DFT results

MgZn2O3 (space group I-4m2), at 8 GPa by GGA-PBEsol => volume 11.2 Å³/atom
NaCu2PSeS3 (space group Cm) by HSE06 => density 3.683 g/cm³, mean distance to the nearest neighbour 2.231 Å, lattice constant a 8.258 Å, lattice constant b 8.449 Å, lattice constant c 6.109 Å, β of the conventional cell 131.1 °
LaIr2P2 (space group I4/mmm), pressurized to 6 GPa by HSE06 => calculated band gap 0.00 eV
Sn2GeC9 (space group P3m1) by r²SCAN => formation energy 0.98 eV/atom